Within DFT-PBE, rubidium nickel chloride (P63/mmc, #194) is found to have a B0 of 16 GPa.
YScN2 (P4/mmm, #123) was studied in DFT-PBEsol, where its B0 equals 180 GPa.
Within PET-MAD-S 1.6 (machine-learned potential), Al4Sb3Bi (Pmm2, #25) is found to have a B0 of 50 GPa.
Na2LiTlTe3 (P4/mmm) was studied in DFT-PBE, where its B0 equals 23 GPa.
Within PET-OMat-S (machine-learned potential), SnSi2Ge3 (Cmc21, #36) is found to have a B0 of 62 GPa.
Within PBE+D3(BJ), ordered In0.5Ga0.5S (R3m, #160) is found to have a B0 of 32 GPa.
Within DFT-PBEsol, Y2ScInN4 (R3m, #160) is found to have a B0 of 182 GPa.
Ba2Bi2O2Se3 (C2/m) was studied in DFT-PBEsol, where its B0 equals 42 GPa.
Within PET-MAD-S 1.6 (machine-learned potential), rock-salt zirconium nitride is found to have a B0 of 209 GPa. In experiments on ZrN (Fm-3m), the bulk modulus is 248 GPa.
Within DFT-PBEsol, chalcopyrite cadmium germanium arsenide is found to have a B0 of 61 GPa. Experiment gives CdGeAs2 (I-42d) a bulk modulus of 69.7 GPa.
Ge3SnSi2N8 (C2, #5) was studied in DFT-PBEsol, where its B0 equals 197 GPa.
Zr2NbCN2 (Imm2, #44) was studied in PET-MAD-S 1.6 (machine-learned potential), where its B0 equals 226 GPa.
Within PET-OMat-S (machine-learned potential), GaAl2AsSb2 (P3m1, #156) is found to have a B0 of 52 GPa.
Within DFT-PBEsol, Sn2GeSiO8 (Imm2, #44) is found to have a B0 of 208 GPa.
Within DFT-PBEsol, NaLiTaNbO6 (R3, #146) is found to have a B0 of 83 GPa.
Y2AlSc4N7 (C2/m) was studied in PET-OMAD-S (machine-learned potential), where its B0 equals 190 GPa.